low-density amorphous structure of InGaZnO4 at 4.75 grams per cubic centimetre, O atom (bonded to 2 Ga and 2 Zn; 3.44 Å from the defect) at an O vacancy (charge +2; the missing O was bonded to 2 In and 2 Zn; nearest metals Zn at 1.9 Å, Zn at 2.3 Å, In at 2.3 Å, In at 3.0 Å and Zn at 3.3 Å) by r²SCAN (remark: not checked against measurements; a learned potential made the glass; the structure isn't a minimum in HSE06; includes a lasting rearrangement of the glass; without the cell's charged background, about 0.2 eV higher per unit of positive charge; with the core hole its sign may differ) => initial-state O 1s binding-energy shift (relative to its element's mean in the defect-free film) 0.41 eV, initial-state O 1s binding-energy shift (relative to the same atom without the defect) -0.30 eV